{"compound": "CaCrO3", "space_group": "Pnma", "system": "transition: Néel", "method": "HSE06 fit to orders", "T_N^MF (HSE06, energy mapping) [K]": 97, "θCW (HSE06, fit to magnetic configurations) [K]": -64, "magnon bandwidth from HSE06 energy mapping [meV]": 30, "magnon speed from a fit to HSE06 energies of magnetic configurations [km s⁻¹]": 11.2}